formula, symmetry, functional, result
Ba2 Br5 Cs1, P2_1/c, r2SCAN+rVV10, average second-order on-site IFC of Cs atoms 28 N/m; average second-order on-site IFC of Ba atoms 68 N/m; average second-order on-site IFC of Br atoms 40 N/m
Ag1 Cu1 Hg1 Se4 Si1, I-4, r2SCAN, average second-order on-site IFC of Ag atoms 52 N/m; average second-order on-site IFC of Cu atoms 62 N/m; average second-order on-site IFC of Hg atoms 54 N/m; average second-order on-site IFC of Si atoms 211 N/m; average second-order on-site IFC of Se atoms 130 N/m